Calculated properties

[r2SCAN meta-GGA] orthorhombic IrV2Nb (space group Ama2): resistivity times mean free path along worst axis = 14.2 ×10⁻¹⁶ Ω m²
[r2SCAN+U] olivine-type NiPO4: resistivity times mean free path along worst axis = 195 ×10⁻¹⁶ Ω m², spin polarisation of current = 100 %
[r2SCAN meta-GGA] hexagonal CuHf5Sb3 (space group P63/mcm): resistivity times mean free path along worst axis = 35.6 ×10⁻¹⁶ Ω m²
[r2SCAN meta-GGA] tetragonal MoW (space group P4/nmm): resistivity times mean free path along worst axis = 8.99 ×10⁻¹⁶ Ω m²
[r2SCAN meta-GGA] hexagonal AlAu2Mg (space group P63/mmc): resistivity times mean free path along worst axis = 22.4 ×10⁻¹⁶ Ω m²
[r2SCAN meta-GGA] tetragonal InRu4Hf5 (space group P4/mmm): resistivity times mean free path along worst axis = 28.8 ×10⁻¹⁶ Ω m²
[r2SCAN+rVV10] orthorhombic ScY2Se4 (space group Imma): resistivity times mean free path along worst axis = 32.4 ×10⁻¹⁶ Ω m²
[r2SCAN meta-GGA] orthorhombic SnCu2O3 (space group Imm2): resistivity times mean free path along worst axis = 154 ×10⁻¹⁶ Ω m²
[r2SCAN meta-GGA] orthorhombic Ga2AuAgSr (space group Imm2): resistivity times mean free path along worst axis = 17.7 ×10⁻¹⁶ Ω m²
[r2SCAN meta-GGA] orthorhombic Al2IrHf (space group Cmcm): resistivity times mean free path along worst axis = 30.2 ×10⁻¹⁶ Ω m²
[r2SCAN meta-GGA] Mn2Fe5AlB2 (space group P4/mbm): resistivity times mean free path along worst axis = 63.9 ×10⁻¹⁶ Ω m², spin polarisation of current = 100 %
[r2SCAN meta-GGA] hexagonal PuB2 (space group P6/mmm): resistivity times mean free path along worst axis = 13.9 ×10⁻¹⁶ Ω m²
[r2SCAN meta-GGA] orthorhombic PtBa2Ge (space group Amm2): resistivity times mean free path along worst axis = 136 ×10⁻¹⁶ Ω m²
[r2SCAN meta-GGA] Ag3Zn8Ga2 (space group R-3m): resistivity times mean free path along worst axis = 15.0 ×10⁻¹⁶ Ω m²
[r2SCAN meta-GGA] orthorhombic Hf3As2 (space group Pnma): resistivity times mean free path along worst axis = 37.9 ×10⁻¹⁶ Ω m²
[r2SCAN meta-GGA] orthorhombic Au9Ag2Ca3 (space group Immm): resistivity times mean free path along worst axis = 30.1 ×10⁻¹⁶ Ω m²